Calculated properties

We ran binary-encounter-Bethe (BEB) theory on G0W0 levels//ωB97X-D3(BJ) on gaseous YCl2(NEt2) (name: dichloro(diethylamido)yttrium) (remark: not checked against measurements) and found that its total cross section for ionization by electron impact at 10 eV is 0.286 Å², its total cross section for ionization by electron impact at 12 eV is 1.23 Å², its total cross section for ionization by electron impact at 15 eV is 4.43 Å², its total cross section for ionization by electron impact at 20 eV is 10.2 Å², its total cross section for ionization by electron impact at 30 eV is 18.1 Å² and its total cross section for ionization by electron impact at 50 eV is 24.4 Å².
When gaseous MoOCl(OtBu) (name: (tert-butoxo)chlorooxomolybdenum) is calculated with binary-encounter-Bethe (BEB) theory on G0W0 levels//ωB97X-D3(BJ) (remark: not checked against measurements), the total cross section for ionization by electron impact at 10 eV is 0.167 Å², the total cross section for ionization by electron impact at 12 eV is 0.644 Å², the total cross section for ionization by electron impact at 15 eV is 2.84 Å², the total cross section for ionization by electron impact at 20 eV is 7.87 Å², the total cross section for ionization by electron impact at 30 eV is 15.1 Å² and the total cross section for ionization by electron impact at 50 eV is 21.1 Å².